DFT results

Boltzmann equation in PET-OMAD (on a structure that the potential relaxed and DFT didn't) run on Be2TaN3 (#36), temperature: 300, grain: 20 finished: MLIP-BTE ⟨κ_lat⟩ at 300 K = 14.70 W/(m·K), BTE-calculated κ_latt in the direction of easiest heat flow at 300 K (ML interatomic potential) = 18.00 W/(m·K), MLIP-BTE phonon thermal conductivity at 300 K, minimised over all directions = 9.50 W/(m·K), ratio of largest to smallest principal lattice thermal conductivity at 300 K from the phonon Boltzmann equation with a machine-learnt potential = 1.90, MLIP-BTE average κ_lat at 300 K with no isotope scattering = 14.70 W/(m·K), average phonon linewidth-to-frequency ratio at 300 K from the Boltzmann transport equation with a machine-learned interatomic potential = 0.9 %
Boltzmann equation in PET-MAD, on a structure that the potential relaxed and DFT didn't run on Bi2Te3 (#11), temperature: 300 finished: MLIP-BTE ⟨κ_lat⟩ at 300 K = 0.91 W/(m·K), BTE-calculated κ_latt in the direction of easiest heat flow at 300 K (ML interatomic potential) = 1.47 W/(m·K), MLIP-BTE phonon thermal conductivity at 300 K, minimised over all directions = 0.38 W/(m·K), ratio of largest to smallest principal lattice thermal conductivity at 300 K from the phonon Boltzmann equation with a machine-learnt potential = 3.84, MLIP-BTE average κ_lat at 300 K with no isotope scattering = 0.91 W/(m·K), average phonon linewidth-to-frequency ratio at 300 K from the Boltzmann transport equation with a machine-learned interatomic potential = 3.8 %; vs measured: Bi2Te3 (tetradymite, R-3m): thermal conductivity = 3 W/(m K) (300 K)
Boltzmann equation in PET-MAD, on a structure that the potential relaxed and DFT didn't run on Li3Y2N3 (#166), temperature: 300 finished: MLIP-BTE ⟨κ_lat⟩ at 300 K = 3.85 W/(m·K), BTE-calculated κ_latt in the direction of easiest heat flow at 300 K (ML interatomic potential) = 4.26 W/(m·K), MLIP-BTE phonon thermal conductivity at 300 K, minimised over all directions = 3.03 W/(m·K), ratio of largest to smallest principal lattice thermal conductivity at 300 K from the phonon Boltzmann equation with a machine-learnt potential = 1.41, MLIP-BTE average κ_lat at 300 K with no isotope scattering = 3.86 W/(m·K), average phonon linewidth-to-frequency ratio at 300 K from the Boltzmann transport equation with a machine-learned interatomic potential = 5.3 %
Boltzmann equation in PET-OMat, on a structure that the potential relaxed and DFT didn't run on TaRuP (#216), temperature: 300 finished: MLIP-BTE ⟨κ_lat⟩ at 300 K = 28.57 W/(m·K), BTE-calculated κ_latt in the direction of easiest heat flow at 300 K (ML interatomic potential) = 28.57 W/(m·K), MLIP-BTE phonon thermal conductivity at 300 K, minimised over all directions = 28.57 W/(m·K), ratio of largest to smallest principal lattice thermal conductivity at 300 K from the phonon Boltzmann equation with a machine-learnt potential = 1.00, MLIP-BTE average κ_lat at 300 K with no isotope scattering = 29.17 W/(m·K), average phonon linewidth-to-frequency ratio at 300 K from the Boltzmann transport equation with a machine-learned interatomic potential = 0.5 %
Boltzmann equation in PET-MAD, on a structure that the potential relaxed and DFT didn't run on CdWN2 (P63/mmc), temperature: 300 finished: MLIP-BTE ⟨κ_lat⟩ at 300 K = 28.89 W/(m·K), BTE-calculated κ_latt in the direction of easiest heat flow at 300 K (ML interatomic potential) = 41.22 W/(m·K), MLIP-BTE phonon thermal conductivity at 300 K, minimised over all directions = 4.23 W/(m·K), ratio of largest to smallest principal lattice thermal conductivity at 300 K from the phonon Boltzmann equation with a machine-learnt potential = 9.74, MLIP-BTE average κ_lat at 300 K with no isotope scattering = 30.81 W/(m·K), average phonon linewidth-to-frequency ratio at 300 K from the Boltzmann transport equation with a machine-learned interatomic potential = 0.8 %
Boltzmann equation in PET-MAD, on a structure that the potential relaxed and DFT didn't run on CuGaO2 (#166), temperature: 300 finished: MLIP-BTE ⟨κ_lat⟩ at 300 K = 26.15 W/(m·K), BTE-calculated κ_latt in the direction of easiest heat flow at 300 K (ML interatomic potential) = 41.52 W/(m·K), MLIP-BTE phonon thermal conductivity at 300 K, minimised over all directions = 18.46 W/(m·K), ratio of largest to smallest principal lattice thermal conductivity at 300 K from the phonon Boltzmann equation with a machine-learnt potential = 2.25, MLIP-BTE average κ_lat at 300 K with no isotope scattering = 26.71 W/(m·K), average phonon linewidth-to-frequency ratio at 300 K from the Boltzmann transport equation with a machine-learned interatomic potential = 2.1 %
Boltzmann equation in PET-MAD, on a structure that the potential relaxed and DFT didn't run on KTcO4 (I41/a), temperature: 300 finished: MLIP-BTE ⟨κ_lat⟩ at 300 K = 0.98 W/(m·K), BTE-calculated κ_latt in the direction of easiest heat flow at 300 K (ML interatomic potential) = 1.03 W/(m·K), MLIP-BTE phonon thermal conductivity at 300 K, minimised over all directions = 0.87 W/(m·K), ratio of largest to smallest principal lattice thermal conductivity at 300 K from the phonon Boltzmann equation with a machine-learnt potential = 1.19, MLIP-BTE average κ_lat at 300 K with no isotope scattering = 0.98 W/(m·K), average phonon linewidth-to-frequency ratio at 300 K from the Boltzmann transport equation with a machine-learned interatomic potential = 6.3 %
Boltzmann equation in PET-OMat, on a structure that the potential relaxed and DFT didn't run on In2Se3 (#8), temperature: 300 finished: MLIP-BTE ⟨κ_lat⟩ at 300 K = 1.63 W/(m·K), BTE-calculated κ_latt in the direction of easiest heat flow at 300 K (ML interatomic potential) = 3.30 W/(m·K), MLIP-BTE phonon thermal conductivity at 300 K, minimised over all directions = 0.67 W/(m·K), ratio of largest to smallest principal lattice thermal conductivity at 300 K from the phonon Boltzmann equation with a machine-learnt potential = 4.94, MLIP-BTE average κ_lat at 300 K with no isotope scattering = 1.65 W/(m·K), average phonon linewidth-to-frequency ratio at 300 K from the Boltzmann transport equation with a machine-learned interatomic potential = 2.1 %; vs measured: In2Se3 (α1, hexagonal): thermal conductivity = 1.05 W/(m K) (300 K, lattice part)